HSE06 on r²SCAN geometries gives a Ga atom (bonded to 4 O at 1.81 to 1.87 Å) (the 2nd highest in coupling of 3 such) in a-InGaZnO (In:Ga:Zn = 1:4:1) (defect-free, quenched sample 6) (remark: such values missed their lab check; a learned potential made the glass; the sign means little, as η is near 1) a ⁷¹Ga QCC (C_Q) of -11.6 MHz.

r2SCAN predicts that an O atom (bonded to 1 In and 2 Zn; 3.76 Å from the defect) at an O vacancy holding one H (charge +1; as H on metal; the missing O was bonded to 4 Zn; nearest metals Zn at 2.0 Å, Zn at 2.0 Å, Zn at 2.9 Å, Zn at 2.9 Å and Zn at 3.3 Å) in a-InGaZnO (In:Ga:Zn = 1:3:6) (remark: not checked against measurements; a learned potential made the glass; without the cell's charged background, about 0.2 eV higher per unit of positive charge; with the core hole its sign may differ) has an initial-state O 1s core-level shift (CLS) from the mean O binding energy in the defect-free film of -0.33 eV and a defect-induced initial-state shift in the O 1s binding energy of the same atom of 0.04 eV.

r2SCAN predicts that an O atom (bonded to 1 In and 3 Ga; to 1 In and 2 Ga without the defect; 3.79 Å from the defect) at an O vacancy with two H 3.9 and 4.1 Å away (charge 0; as two H on metals; the missing O was bonded to 3 Ga; the metals nearest to the vacant site are Ga at 2.1 Å, Ga at 2.1 Å, Ga at 2.8 Å, Ga at 2.9 Å and Ga at 2.9 Å) in amorphous InGaO_x (In/Ga = 1/5) (remark: not checked against measurements; a learned potential made the glass; includes a lasting rearrangement of the glass; with the core hole its sign may differ) has an initial-state O 1s core-level shift (CLS) from the mean O binding energy in the defect-free film of 0.37 eV and a defect-induced initial-state shift in the O 1s binding energy of the same atom of 0.77 eV.

r²SCAN + harmonic transition-state theory gives Sᵢ diffusion in cubic nickel silicide Ni₃Si (Pm-3m) (under 1 bar of S2, as if the solution stayed dilute and no compound formed) (remark: not checked against measurements; the small cell strains the interstitial, raising its energy; the small cell strains the saddle, raising its energy; one hop wasn't confirmed by a DFT saddle, so a barrier may be higher) a log₁₀ of the permeability Φ (atoms m⁻¹ s⁻¹) at 100 °C of -38.0, a log₁₀ of the permeability Φ (atoms m⁻¹ s⁻¹) at 400 °C of -13.2 and a log₁₀ of the permeability Φ (atoms m⁻¹ s⁻¹) at 800 °C of -1.7.